trigonal La16Al7N12 (#164) by DFT-LDA -> E_f -1.15 eV/atom
Na4LiCu5O6F2 (P21/m), (001) surface by DFT (r2SCAN) -> work function Φ 2.99 eV
orthorhombic rhodium monoarsenide(101) slab (#62) by r²SCAN+rVV10 -> specific surface energy 1.18 J m⁻²
monoclinic Ti9C6Bi2 (#12) by DFT (r2SCAN) -> average volume per atom 14.0 Å³/atom